Calculated properties

| Crystal | System | Theory | Remark | Result |
|---|---|---|---|---|
| low-density non-crystalline InGaZnO₄ (mass density 4.75 g/cm³) | Ga atom (bonded to 4 O at 1.80 to 1.93 Å), defect-free, quenched sample 2 | r²SCAN with semicore states | such values missed their lab check; a learned potential made the glass | nuclear quadrupole coupling constant C_Q of ⁷¹Ga 26.9 MHz |
| amorphous Ga₂O₃ | Ga atom (with a share of the trapped electrons; neighbours O at 1.88, 1.94 and 1.95 Å; nearest metal Ga at 2.43 Å; 3.97 Å from the defect) at interstitial H (charge -1; as a hydroxyl; nearest metals Ga at 2.4 Å, Ga at 2.4 Å, Ga at 2.5 Å, Ga at 2.8 Å and Ga at 3.2 Å) | DFT (r2SCAN) | such values missed their lab check; a learned potential made the glass; metals trap two of the electrons, and in HSE06 such forms are almost never as stable as charge +1; includes a lasting rearrangement of the glass | nuclear quadrupole coupling constant C_Q of ⁷¹Ga -26.8 MHz; electric-field-gradient (EFG) asymmetry η 0.54 |